| Crystal | Space group | Method | Formation energy [eV/atom] |
|---|---|---|---|
| CdCu2Te5Y2 | R3m | DFT-PBE | -0.80 |
| Cs3LaF6 | R-3 | DFT-r2SCAN | -3.51 |